With r2SCAN + T-matrix and Boltzmann transport, we obtain for substitutional Na on the Ga site in monoclinic Ga2O3 (octahedral Ga position, charge q = 0, defect density 1e20 cm⁻³) (remark: this method missed its lab check; rough, as an atom is too loosely held to be harmonic) a mean phonon-defect scattering rate (1.5 THz) of 33 ns⁻¹, a mean phonon-defect scattering rate (2 THz) of 36 ns⁻¹, a mean phonon-defect scattering rate (3 THz) of 99 ns⁻¹, a mean phonon-defect scattering rate (4 THz) of 120 ns⁻¹ and a mean phonon-defect scattering rate (6 THz) of 130 ns⁻¹.